Computed values

CoS$_{4}$V$_{2}$ [C2/m, No. 12]
functional: r²SCAN
total magnetic moment per atom: 0.14 Bohr magnetons per atom

Lu$_{3}$NiO$_{6}$ [Cmc2$_{1}$, No. 36]
functional: r2SCAN+U
largest local moment: 1.87 Bohr magnetons
saturation magnetisation μ_0M_s: 0.28 T
lowest energy among non-FM spin configurations, referenced to FM: 3 meV per magnetic atom